With PET-OMat-S (machine-learned potential), we obtain for Pt2NiAl3 [P4/mmm] a formation energy of -0.8 eV/atom. Calculations on CdGaAsSe [R3m] with rSCAN (remark: doubtful: it includes the strain energy of another functional's geometry) yield a formation energy of -0.6 eV/atom. Calculations on Ti2Nb2Cr6CoNi [P2/m] with MACE-MPA-0 (machine-learned potential) yield a formation energy of -0.1 eV/atom. Calculations on BeMg2SeTe2 [Imm2] with SevenNet-0+D3(BJ) (machine-learned potential) yield a formation energy of -0.7 eV/atom. Calculations on CuO [Cmce] (initial space group Cmc21) with DFT-LDA (remark: doubtful: it includes the strain energy of another functional's geometry) yield a formation energy of -0.6 eV/atom. Experiment gives CuO (tenorite, C2/c) a formation enthalpy of -157.3 kJ/mol (298 K). With PET-OMat-S (machine-learned potential), we obtain for YSc2AlN4 [Cm] a formation energy of -1.6 eV/atom. With DFT (PBEsol), we obtain for NbSe [P-6m2] a formation energy of -0.7 eV/atom. With SevenNet-l3i5 (machine-learned potential), we obtain for Pt2PdMn3 [P3m1] (remark: not the ground state) a formation energy of 0.0 eV/atom.